Calculated properties

Al5Ti4 [#139], neutral Ti on the Al site (next to 8 Al and 4 Ti), 27-atom cell, Al-rich by r2SCAN+rVV10 => E_f 1.85 eV
AgPt2 [#164] by DFT (PBEsol) => atomic volume 15.4 Å³/atom